{"formula": "Cs₂FCl", "sg": "R3̄m", "xc": "SevenNet-0 (machine-learned potential)", "arithmetic mean of the Voigt and Reuss shear moduli [GPa]": 6.89, "Young's modulus E in the Hill approximation [GPa]": 18.18, "elastic constant C11 [GPa]": 25.73, "elastic constant C12 [GPa]": 14.20, "elastic constant C13 [GPa]": 11.80, "elastic constant C33 [GPa]": 24.30}
{"formula": "LaNiBi", "sg": "F4̄3m", "xc": "PET-OMat-S (machine-learned potential)", "arithmetic mean of the Voigt and Reuss shear moduli [GPa]": 37.10, "Young's modulus E in the Hill approximation [GPa]": 93.90, "elastic constant C11 [GPa]": 151.2, "elastic constant C12 [GPa]": 24.44, "elastic constant C44 [GPa]": 25.52, "VRH Poisson's ratio": 0.265}
{"formula": "SiCN₂", "sg": "Pmn2₁", "xc": "PET-OMat-S (machine-learned potential)", "arithmetic mean of the Voigt and Reuss shear moduli [GPa]": 161.8, "Young's modulus E in the Hill approximation [GPa]": 395.7, "maximum zone-centre vibrational frequency of the computational cell [cm-1]": 1145, "ΔE_mix vs. Pnnm CN and Pnnm SiN [meV per atom]": 237.3, "VRH Poisson's ratio": 0.223, "aggregate compressional wave velocity VP [km/s]": 12.12}
{"formula": "IrSi₂", "sg": "Cmce", "xc": "PET-OMat-S (machine-learned potential)", "arithmetic mean of the Voigt and Reuss shear moduli [GPa]": 53.52, "Young's modulus E in the Hill approximation [GPa]": 146.1, "VRH Poisson's ratio": 0.365, "aggregate compressional wave velocity VP [km/s]": 5.247, "isotropic aggregate VS [km/s]": 2.420, "θD^el [K]": 328.8}
{"formula": "K₃H₂Br", "sg": "P3̄m1", "xc": "LDA", "arithmetic mean of the Voigt and Reuss shear moduli [GPa]": 10.54, "Young's modulus E in the Hill approximation [GPa]": 26.21, "elastic constant C11 [GPa]": 29.33, "elastic constant C12 [GPa]": 10.65, "elastic constant C13 [GPa]": 11.42}
{"formula": "Hf₂Al", "sg": "P6₃/mmc", "xc": "PET-MAD-S 1.6 (machine-learned potential)", "arithmetic mean of the Voigt and Reuss shear moduli [GPa]": 61.45, "Young's modulus E in the Hill approximation [GPa]": 155.4, "elastic constant C11 [GPa]": 195.7, "elastic constant C12 [GPa]": 88.03, "elastic constant C13 [GPa]": 51.07, "elastic constant C33 [GPa]": 217.8}
{"formula": "Zr₂NbIr", "sg": "Ama2", "xc": "PET-OMAD-S (machine-learned potential)", "arithmetic mean of the Voigt and Reuss shear moduli [GPa]": 46.82, "Young's modulus E in the Hill approximation [GPa]": 127.6, "VRH Poisson's ratio": 0.363, "aggregate compressional wave velocity VP [km/s]": 4.527, "isotropic aggregate VS [km/s]": 2.100, "θD^el [K]": 267.3}
{"formula": "B3P2Bi", "sg": "P3m1", "xc": "PET-OMAD-S (machine-learned potential)", "arithmetic mean of the Voigt and Reuss shear moduli [GPa]": 92.46, "Young's modulus E in the Hill approximation [GPa]": 223.9, "elastic constant C11 [GPa]": 259.9, "elastic constant C12 [GPa]": 74.53, "elastic constant C13 [GPa]": 50.23, "elastic constant C33 [GPa]": 291.7}
{"formula": "CaB2O4", "sg": "Cccm", "xc": "PBEsol", "arithmetic mean of the Voigt and Reuss shear moduli [GPa]": 72.55, "Young's modulus E in the Hill approximation [GPa]": 179.3, "VRH Poisson's ratio": 0.236, "aggregate compressional wave velocity VP [km/s]": 8.192, "isotropic aggregate VS [km/s]": 4.816}
{"formula": "Zr2S3Se", "sg": "P3m1", "xc": "GFN1-xTB (tight binding)", "remark": "doubtful: it relaxed to a cell whose proportions differ from the given one's by over 8%", "arithmetic mean of the Voigt and Reuss shear moduli [GPa]": 18.24, "Young's modulus E in the Hill approximation [GPa]": 48.94, "elastic constant C11 [GPa]": 110.1, "elastic constant C12 [GPa]": 51.29, "elastic constant C13 [GPa]": 23.04}
{"formula": "Ge3C", "sg": "P-6m2", "xc": "PET-MAD-S 1.6 (machine-learned potential)", "arithmetic mean of the Voigt and Reuss shear moduli [GPa]": 51.51, "Young's modulus E in the Hill approximation [GPa]": 128.5, "elastic constant C11 [GPa]": 148.1, "elastic constant C12 [GPa]": 34.65, "elastic constant C13 [GPa]": 49.76, "elastic constant C33 [GPa]": 215.3}
{"formula": "KBa₂SbO", "sg": "P4/mmm", "xc": "MACE-MPA-0+D3(BJ) (machine-learned potential)", "arithmetic mean of the Voigt and Reuss shear moduli [GPa]": 26.26, "Young's modulus E in the Hill approximation [GPa]": 65.89, "elastic constant C11 [GPa]": 81.34, "elastic constant C12 [GPa]": 29.17, "elastic constant C13 [GPa]": 23.50, "elastic constant C33 [GPa]": 87.94}
{"formula": "BeZnIBr3", "sg": "P1", "xc": "SevenNet-l3i5+D3(BJ) (machine-learned potential)", "arithmetic mean of the Voigt and Reuss shear moduli [GPa]": 5.29, "Young's modulus E in the Hill approximation [GPa]": 13.75, "maximum zone-centre vibrational frequency of the computational cell [cm-1]": 485.7, "ΔE_mix vs. I222 BeZnI₄ and I222 BeZnBr₄ [meV per atom]": 3.517, "VRH Poisson's ratio": 0.301}
{"formula": "HgZn4STe4", "sg": "I-4", "xc": "MACE-MPA-0 (machine-learned potential)", "arithmetic mean of the Voigt and Reuss shear moduli [GPa]": 19.60, "Young's modulus E in the Hill approximation [GPa]": 51.19, "elastic constant C11 [GPa]": 65.54, "elastic constant C12 [GPa]": 30.21, "elastic constant C13 [GPa]": 36.18, "elastic constant C33 [GPa]": 59.49}
{"formula": "CaCo₂SiPb", "sg": "I4mm", "xc": "MACE-MPA-0 (machine-learned potential)", "arithmetic mean of the Voigt and Reuss shear moduli [GPa]": 34.43, "Young's modulus E in the Hill approximation [GPa]": 87.02, "elastic constant C11 [GPa]": 106.7, "elastic constant C12 [GPa]": 46.07, "elastic constant C13 [GPa]": 46.19, "elastic constant C33 [GPa]": 72.22}
{"formula": "Cd₂AgZn", "sg": "Pm", "xc": "PET-OMAD-S (machine-learned potential)", "arithmetic mean of the Voigt and Reuss shear moduli [GPa]": 12.36, "Young's modulus E in the Hill approximation [GPa]": 35.25, "VRH Poisson's ratio": 0.426, "aggregate compressional wave velocity VP [km/s]": 3.210, "isotropic aggregate VS [km/s]": 1.155, "θD^el [K]": 149.5}
{"formula": "Zr3Al3Si2C4", "sg": "P-3m1", "xc": "PET-OMat-S (machine-learned potential)", "arithmetic mean of the Voigt and Reuss shear moduli [GPa]": 50.37, "Young's modulus E in the Hill approximation [GPa]": 135.1, "elastic constant C11 [GPa]": 279.2, "elastic constant C12 [GPa]": 94.48, "elastic constant C13 [GPa]": 73.33, "elastic constant C33 [GPa]": 240.2}
{"formula": "TaNb3Mo3Pt", "sg": "Pmmm", "xc": "MACE-MPA-0 (machine-learned potential)", "arithmetic mean of the Voigt and Reuss shear moduli [GPa]": 81.03, "Young's modulus E in the Hill approximation [GPa]": 218.7, "maximum zone-centre vibrational frequency of the computational cell [cm-1]": 229.7, "ΔE_mix vs. Pmmm Nb₄Mo₃Pt and Pmmm Ta₄Mo₃Pt [meV per atom]": 1.735, "VRH Poisson's ratio": 0.349, "aggregate compressional wave velocity VP [km/s]": 5.500}
{"formula": "TaNbAsP", "sg": "Cm", "xc": "PET-MAD-S 1.6 (machine-learned potential)", "arithmetic mean of the Voigt and Reuss shear moduli [GPa]": 97.89, "Young's modulus E in the Hill approximation [GPa]": 244.2, "maximum zone-centre vibrational frequency of the computational cell [cm-1]": 382.1, "ΔE_mix vs. Cm Nb₂AsP and Cm Ta₂AsP [meV per atom]": 0.607, "VRH Poisson's ratio": 0.248, "aggregate compressional wave velocity VP [km/s]": 5.555}
{"formula": "BaAu₂GeSe₄", "sg": "I222", "xc": "PET-MAD-S 1.6 (machine-learned potential)", "arithmetic mean of the Voigt and Reuss shear moduli [GPa]": 10.93, "Young's modulus E in the Hill approximation [GPa]": 29.48, "VRH Poisson's ratio": 0.349, "aggregate compressional wave velocity VP [km/s]": 2.627, "isotropic aggregate VS [km/s]": 1.265, "θD^el [K]": 139.5}
{"formula": "Pb₄SnSe₂Te₃", "sg": "R3m", "xc": "GFN1-xTB (tight binding)", "arithmetic mean of the Voigt and Reuss shear moduli [GPa]": 50.60, "Young's modulus E in the Hill approximation [GPa]": 129.6, "elastic constant C11 [GPa]": 167.3, "elastic constant C12 [GPa]": 40.60, "elastic constant C13 [GPa]": 87.18, "elastic constant C33 [GPa]": 122.8}
{"formula": "CdHg₆S₇", "sg": "R3m", "xc": "Stillinger-Weber (force field)", "arithmetic mean of the Voigt and Reuss shear moduli [GPa]": 26.31, "Young's modulus E in the Hill approximation [GPa]": 69.84, "elastic constant C11 [GPa]": 105.8, "elastic constant C12 [GPa]": 49.75, "elastic constant C13 [GPa]": 46.55, "elastic constant C33 [GPa]": 109.9}
{"formula": "Cs₂SrRuO₆", "sg": "Fm3̄m", "xc": "PET-OMat-S (machine-learned potential)", "arithmetic mean of the Voigt and Reuss shear moduli [GPa]": 36.00, "Young's modulus E in the Hill approximation [GPa]": 91.91, "elastic constant C11 [GPa]": 126.0, "elastic constant C12 [GPa]": 39.89, "elastic constant C44 [GPa]": 31.94, "VRH Poisson's ratio": 0.277}
{"formula": "Nb₄AuC₂S", "sg": "P6̄m2", "xc": "MACE-MPA-0 (machine-learned potential)", "arithmetic mean of the Voigt and Reuss shear moduli [GPa]": 73.85, "Young's modulus E in the Hill approximation [GPa]": 192.5, "elastic constant C11 [GPa]": 254.9, "elastic constant C12 [GPa]": 95.46, "elastic constant C13 [GPa]": 129.8, "elastic constant C33 [GPa]": 251.8}
{"formula": "Cs₂SrZnBr₆", "sg": "Fm3̄m", "xc": "AM05+U", "arithmetic mean of the Voigt and Reuss shear moduli [GPa]": 9.76, "Young's modulus E in the Hill approximation [GPa]": 25.59, "elastic constant C11 [GPa]": 37.00, "elastic constant C12 [GPa]": 15.31, "elastic constant C44 [GPa]": 9.10}
{"formula": "AuSbO₂", "sg": "P2₁/m", "xc": "MACE-MPA-0 (machine-learned potential)", "arithmetic mean of the Voigt and Reuss shear moduli [GPa]": 10.73, "Young's modulus E in the Hill approximation [GPa]": 29.41, "maximum zone-centre vibrational frequency of the computational cell [cm-1]": 523.5, "VRH Poisson's ratio": 0.370, "aggregate compressional wave velocity VP [km/s]": 2.495, "isotropic aggregate VS [km/s]": 1.132}
{"formula": "BaMg2SbBi", "sg": "P3m1", "xc": "PET-OMAD-S (machine-learned potential)", "arithmetic mean of the Voigt and Reuss shear moduli [GPa]": 21.89, "Young's modulus E in the Hill approximation [GPa]": 54.51, "elastic constant C11 [GPa]": 66.47, "elastic constant C12 [GPa]": 21.99, "elastic constant C13 [GPa]": 21.69, "elastic constant C33 [GPa]": 58.03}
{"formula": "Sn4SSe2Te", "sg": "P2/m", "xc": "PET-MAD-S 1.6 (machine-learned potential)", "arithmetic mean of the Voigt and Reuss shear moduli [GPa]": 24.17, "Young's modulus E in the Hill approximation [GPa]": 61.83, "VRH Poisson's ratio": 0.279, "aggregate compressional wave velocity VP [km/s]": 3.667, "isotropic aggregate VS [km/s]": 2.031, "θD^el [K]": 221.7}
{"formula": "Co₂Ni₂GaHg₃", "sg": "Fmmm", "xc": "MACE-MPA-0 (machine-learned potential)", "arithmetic mean of the Voigt and Reuss shear moduli [GPa]": 32.77, "Young's modulus E in the Hill approximation [GPa]": 90.31, "maximum zone-centre vibrational frequency of the computational cell [cm-1]": 200.8, "VRH Poisson's ratio": 0.378, "aggregate compressional wave velocity VP [km/s]": 3.656, "isotropic aggregate VS [km/s]": 1.619}
{"formula": "Co2Al2PbSi", "sg": "Imma", "xc": "MACE-MPA-0 (machine-learned potential)", "arithmetic mean of the Voigt and Reuss shear moduli [GPa]": 52.41, "Young's modulus E in the Hill approximation [GPa]": 134.6, "VRH Poisson's ratio": 0.284, "aggregate compressional wave velocity VP [km/s]": 4.928, "isotropic aggregate VS [km/s]": 2.707, "θD^el [K]": 358.4}
{"formula": "TaIrRuAl", "sg": "R3m", "xc": "MACE-MPA-0 (machine-learned potential)", "arithmetic mean of the Voigt and Reuss shear moduli [GPa]": 54.92, "Young's modulus E in the Hill approximation [GPa]": 154.6, "elastic constant C11 [GPa]": 293.7, "elastic constant C12 [GPa]": 269.5, "elastic constant C44 [GPa]": 130.8, "maximum zone-centre vibrational frequency of the computational cell [cm-1]": 297.6}
{"formula": "Sn3TeSe8", "sg": "R-3m", "xc": "HSE06+D3(BJ)", "arithmetic mean of the Voigt and Reuss shear moduli [GPa]": 21.01, "Young's modulus E in the Hill approximation [GPa]": 53.02, "elastic constant C11 [GPa]": 104.2, "elastic constant C12 [GPa]": 34.61, "elastic constant C13 [GPa]": 15.56, "elastic constant C33 [GPa]": 39.35}